First-principles data

r²SCAN gives Th$_{3}$Si$_{3}$PH$_{2}$ [P$\bar{6}$2m] a crystal density of 7.79 g/cc, a cohesive energy of 5.15 eV/atom and a DOS at the Fermi level of 0.167 per eV per atom. r2SCAN+rVV10 gives RbSnBr3 [R3c] a mean atomic volume of 36.8 Å³ per atom. r²SCAN gives RbKTa2O6 [Cm] a heat of formation of -2.88 eV/atom. Boltzmann equation in r2SCAN predicts that Li2O2 [P-62m] (temperature: 300, grain: 5) has an isotropic average of the lattice thermal conductivity tensor at 300 K (Boltzmann transport, r2SCAN meta-GGA) of 7.94 W/(m·K), a lattice thermal conductivity along the least conductive direction at 300 K (BTE, r2SCAN) of 6.74 W/(m·K), a r2SCAN Boltzmann-transport lattice thermal conductivity anisotropy (highest/lowest direction) at 300 K of 1.53, a mean phonon Γ/ω at 300 K (r2SCAN BTE) of 5.1 %, an off-diagonal fraction κ$_{OD}$/κ$_{L}$ at 300 K (BTE, r2SCAN) of 14 % and a r2SCAN-BTE mean phonon thermal conductivity κ$_{ph}$ at 300 K with 5 nm grains of 3.92 W/(m·K). r2SCAN+rVV10 gives Au3TaTe4 [P-43m] a bulk modulus (K) of 32 GPa, a modulus of rigidity of 18 GPa and an E of 45 GPa. r2SCAN+rVV10 predicts that CH$_{3}$NH$_{3}$F [R3m] has a heat of formation of -0.64 eV/atom. Boltzmann equation in PET-MAD, on a structure that the potential relaxed and DFT didn't gives Rh$_{2}$S$_{3}$ [P2$_{1}$/m] (temperature: 300) an average phonon thermal conductivity at 300 K from Boltzmann transport with an ML potential of 5.87 W/(m·K), a largest principal value of the lattice thermal conductivity tensor at 300 K (machine learning interatomic potential, phonon BTE) of 10.48 W/(m·K), a lattice thermal conductivity along the least conductive direction at 300 K (BTE, machine-learned potential) of 2.54 W/(m·K), a ratio of κ$_{L}$ along the most conductive direction to that along the least conductive at 300 K (Boltzmann transport, ML interatomic potential) of 4.13, an average lattice thermal conductivity without isotope scattering at 300 K from the Boltzmann transport equation with a machine-learned interatomic potential of 5.89 W/(m·K) and a mean ratio of phonon linewidth to phonon frequency at 300 K from the Boltzmann equation with MLIP force constants of 1.4 %. r²SCAN predicts that Li$_{3}$Cu$_{2}$In$_{5}$O$_{10}$ [R3m] has a net magnetization of 0.00 μB per atom.